DFT results

* Ca4GeN4 (P21/c): r²SCAN mean atomic volume 15.4 Å3/atom
* MgIrSb (F-43m): r²SCAN ρ 9.35 g/cm3, signed distance to the hull of all other phases (positive above) -13 meV/atom, cohesive energy per atom 4.24 eV/atom, N(EF) 0.57 per eV per atom